Computed values

Task: estimate the r2SCAN result for InAlBSb3 [Pmn21].
Answer: effective mass of electrons 0.06 m_e